Computed values

1. In4Ga3P7 (R3m): HISS calculated band gap 1.87 eV